DFT results

## Ca2MoCu (space group P4/nmm)
r²SCAN results
calculated bandgap energy: 0.00 eV

## Pb3ZrO5 (space group P21/m)
r2SCAN+rVV10 results
net magnetic moment μ: 0.00 μB per atom

## Mg5SiP2 (space group C2/m)
r2SCAN+rVV10 results
net magnetic moment μ: 0.00 μB per atom

## Mn2ZnSb2 (space group Amm2)
r²SCAN results
ρ: 6.65 g/cm³
ΔE vs. competing phases: 233 meV per atom
cohesive energy Ec: 2.55 eV atom⁻¹
electronic DOS g(EF): 0.43 per eV per atom

## AuSbO (space group Imma)
r2SCAN+rVV10 results
calculated bandgap energy: 0.00 eV

## CoPd2Zn3 (space group P4/mmm)
r²SCAN results
ρ: 9.77 g/cm³
cohesive energy Ec: 3.26 eV atom⁻¹
electronic DOS g(EF): 0.345 per eV per atom

## AlBO3 (space group Cc)
r²SCAN results
net magnetic moment μ: 0.00 μB per atom

## TlLaTe2 (space group Fm-3m)
r2SCAN+rVV10 results
enthalpy of formation: -1.19 eV atom⁻¹

## FeS (space group I-4m2)
r²SCAN results
ρ: 3.87 g/cm³
cohesive energy Ec: 4.31 eV atom⁻¹
experiment: FeS (NiAs type, P63/mmc): cohesive energy 4.14 eV per atom; FeS (troilite, P-62c): density 4.84 g/cm³ (X-ray density)

## Ra2Ge (space group Fm-3m)
r²SCAN results
shear modulus G: 11 GPa
Young's modulus (Y): 28 GPa

## Bi2Mo2O7 (space group Cc)
r2SCAN+U results
net magnetic moment μ: 0.36 μB per atom

## CaSnNbN3 (space group Pbcn), no spin
r²SCAN results
V/N: 15.7 A^3/atom

## Pd6Si (space group Cmcm)
r²SCAN results
net magnetic moment μ: 0.00 μB per atom

## Ni2WO5 (space group Cc)
r2SCAN+U results
maximum on-site magnetic moment: 1.67 Bohr magnetons
energy advantage of parallel spin alignment over the best alternative arrangement: -1 meV per magnetic atom

## CTeO5 (space group P-1)
r2SCAN+rVV10 results
net magnetic moment μ: 0.00 μB per atom

## MnAlBO5 (space group P-1)
r2SCAN+U results
V/N: 8.4 A^3/atom

## SrFe4O7 (space group P-31c), couplings: orders-hse06, transition: Néel, kelvin: 300
HSE06 fit to orders, Monte Carlo results
remark: classical, and 1040 K with the quantum factor
Néel temperature from HSE06 energy mapping: 745 K

## Mg4VO5 (space group I4/mmm)
r²SCAN results
net magnetic moment μ: 0.00 μB per atom

## L12 Mn3Sb (space group Pm-3m)
r²SCAN results
net magnetic moment μ: 0.80 μB per atom

## Mn3Hg (space group P-4m2), double counting: fixed, kelvin: 600
PBEsol+DMFT at 600 K with a fixed double counting, paramagnetic results
PM-state E_gap (DMFT): 0.0 eV
maximum single-axis long-lived local moment of the paramagnetic phase from DMFT: 3.70 Bohr magnetons
maximum DMFT instantaneous local moment √⟨m_z²⟩: 3.78 Bohr magnetons

## TlBaF5 (space group C2/c)
r2SCAN+rVV10 results
V/N: 14.5 A^3/atom

## B2O3 (space group P61)
r²SCAN results
ρ: 3.22 g/cm³
cohesive energy Ec: 6.64 eV atom⁻¹
experiment: B2O3 (amorphous, vitreous): density 1.8766 g/cm³ (273 K); B2O3 (phase not stated): cohesive energy 3145.7 kJ/mol (298 K, standard enthalpy of atomisation)

## GaMo3O6 (space group P1)
r²SCAN results
V/N: 14.9 A^3/atom

## LaYHfO5 (space group P212121), no spin
r2SCAN+rVV10 results
V/N: 14.0 A^3/atom

## cubic Laves phase CaNi2
r²SCAN results
remark: the magnetic order is undecided
net magnetic moment μ: 0.13 μB per atom

## BaYbInF7 (space group P2/c)
HSE results
calculated bandgap energy: 0.00 eV

## CsTi3Te3 (space group P63/m)
r²SCAN results
enthalpy of formation: -0.94 eV atom⁻¹

## Be4BC2N (space group R-3m)
r²SCAN results
calculated bandgap energy: 0.00 eV

## K2Ba3Nb2Re2O13 (space group I4/mmm)
r²SCAN results
ρ: 6.91 g/cm³
ΔE vs. competing phases: 59 meV per atom
cohesive energy Ec: 5.89 eV atom⁻¹
electronic DOS g(EF): 0.09 per eV per atom

## Sr4Sn5W2O12 (space group R-3), ISPIN = 1
r²SCAN results
V/N: 18.0 A^3/atom

## RhO(OH) (space group R3m)
r2SCAN+rVV10 results
enthalpy of formation: -1.00 eV atom⁻¹

## BePtSe3 (space group C2/m)
r2SCAN+rVV10 results
V/N: 19.3 A^3/atom